Calculated properties

We ran r2SCAN on ScNiPH (P$\bar{6}$m2) and found that its density is 4.99 g/cm³, its energy above competing phases is -38 meV/atom, its cohesive energy is 4.60 eV/atom and its states at Fermi level is 0.21 per eV per atom.
When beta-magnesium hydride (Pa$\bar{3}$) (temperature: 300, carriers: holes, doping: 19) is calculated with AMSET in r2SCAN with spin-orbit coupling, the mobility of holes at 300 K by AMSET is 74 cm²/(V s), the Seebeck coefficient with 10¹⁹ holes per cm³ at 300 K by AMSET is 203 μV/K and the peak power factor with holes at 300 K by AMSET is 6.2 μW/(cm K²).
When Lu2OSI2 (P21/m) is calculated with HSE06, the theoretical least direct gap is 3.70 eV.
We ran r2SCAN on K2NiF4-type Rb$_2$MgF$_4$ and found that its formation energy is -3.36 eV per atom.